DFT results

Calculations on the elementary step CHCHO* + O* → CHCO* + OH* on Rh(211) with RPBE//rev-vdW-DF2 (remark: not checked against measurements) yield a reaction energy (each species adsorbed separately) of -0.43 eV.
With rev-vdW-DF2, we obtain for CH3O(ads) → HCHO(ads) + H(ads) on the Ru(10-15) surface (remark: not checked against measurements) a reaction energy (each species adsorbed separately) of -0.09 eV.
With RPBE//rev-vdW-DF2, we obtain for the surface reaction Ti(NH3)I4(ads) → Ti(NH2)(HI)I3(ads) on TiN(100) with N/Ti termination (remark: this method puts whole depositions too far uphill; a pose with a barely broken bond is lower) a reaction energy (each species adsorbed separately) of 2.13 eV.
With rev-vdW-DF2//r2SCAN+rVV10, we obtain for the reaction MoF6 → MoF5* + F* at a full inhibitor layer of aniline (bound by aniline → C6H6N* + ½ H2; 2.0 per nm²), less one molecule per cell, on bare W(110) (1.48 nm² cell) (remark: not checked against measurements; other bonds change too) a reaction energy (from the separated reactants to the adsorbed products) of -4.96 eV.
With rev-vdW-DF2, we obtain for CHC(C)NH2(ads) → CC(C)NH2(ads) + H(ads) on the Co(0001) surface (remark: not checked against measurements) a reaction energy (each species adsorbed separately) of 0.08 eV.
Calculations on the surface reaction RuHCl3* + H* → RuCl3* + H2* on the Al-terminated RuAl(100) surface with rev-vdW-DF2 (remark: this method puts whole depositions too far uphill; a bond is so stretched that an adsorbate may be little more than its pieces) yield a reaction energy (each species adsorbed separately) of 1.13 eV.
Calculations on dissociation of adsorbed SiH3OC(CH3)(CHC(CH3)(O)) into adsorbed SiH2OC(CH3)(CHC(CH3)(O)) and an adsorbed H atom on the Si-terminated (111) surface of CoSi2 with optB88-vdW//rev-vdW-DF2 (remark: not checked against measurements; a lower, chelated state may have been missed) yield a reaction energy (each species adsorbed separately) of -0.83 eV.
With r2SCAN+rVV10//rev-vdW-DF2, we obtain for the reaction Zn(C2H5)* → Zn* + C2H5* on Cu(111) (remark: this method puts whole depositions too far uphill) a reaction energy (each species adsorbed separately) of 0.56 eV.
Calculations on the reaction MoF6* → MoF5* + F* on Mo(110) with rev-vdW-DF2 (remark: this method puts whole depositions too far uphill; an adsorbed state has a lower form, perhaps behind a barrier) yield a reaction energy (each species adsorbed separately) of -1.88 eV.
With r2SCAN+rVV10, we obtain for the reaction Ti-O + H2 → Ti-H + H-O of one molecule with one Ti-O bond in glassy TiO2 (averaged over 3 representative bonds) (remark: this method missed its lab check on reaction energies; a learned potential made the glass; the search is unsure in glasses with a metal; reducing the cations instead may be far more favourable; at some sites the attacked bond doesn't fully break; at some sites it includes a lasting rearrangement of the glass) a reaction energy (from the free gas and the empty glass, negative if favourable) of 1.56 eV.
Calculations on the etch step (*Si)2(*SiH)SiF + HF(g) + H2O(g) → (*Si)2SiF2 + *SiH2 + H2O(g) (HF breaking the Si-Si dimer bond, with H2O as the proton's relay; doped with P; P in place of a subsurface Si, two bonds from the site) on (100) silicon with a 2×1 dimer reconstruction and every dimer atom singly H-terminated (cell area 1.18 nm²) with rev-vdW-DF2//r2SCAN+rVV10 (remark: not checked against measurements; a state is metallic, and so sensitive to the k-mesh; for very heavy doping, and the dopant's effect is uncertain by about 0.1 eV) yield a reaction energy (from the separated reactants to the separated products) of -1.25 eV, a reaction energy (from the separated reactants to the adsorbed products, before desorption) of -1.44 eV and a desorption energy of the gaseous product of 0.19 eV.
Calculations on the reaction Si-H* + AsH3 → Si-AsH2* + H2 on Si0.5Ge0.5(100)(2×1) at 1 ML H coverage (one H on each dimer atom) (surface cell area 1.22 nm²) with rev-vdW-DF2//r2SCAN+rVV10 (remark: not checked against measurements; one random arrangement of the alloy) yield a reaction energy (from the separated reactants to the adsorbed products) of -0.47 eV, a reaction energy (from the separated reactants to the separated products) of -0.44 eV and a desorption energy of the gaseous product of 0.03 eV.